(0 1 0)-oriented orthorhombic Sc₂Pt₄AlGe surface (Amm2), 7.0 Å thick film; DFT (r2SCAN); surface energy: 1.7 J/m^2
(101̄0)-oriented trigonal PtCu₂ surface (P3̄m1), 11.6 Å thick film; hybrid DFT (HSE06) (remark: doubtful: it includes the strain energy of another functional's geometry); surface energy: 1.8 J/m^2